Computed values

single-silanol-terminated (101) surface of α-cristobalite SiO2 with a hydroxyl density of 4.9 nm⁻², etch step (*CH2)SiF3 + HF(g) + NH3(g) → *CH3 + NH3(g) + SiF4(g) (HF breaking the last Si-C back bond, with NH3 as the proton's relay), cell area 1.63 nm²
functional: RPBE//r²SCAN+rVV10
remark: r2SCAN+rVV10 missed its lab check on barriers; a barrierless path may exist; a higher saddle may lie on the way; a proton is already shared or passed in the adsorbed state; the saddle covers only a later part of the step
energy barrier from the adsorbed reactants to the transition state: 1.55 eV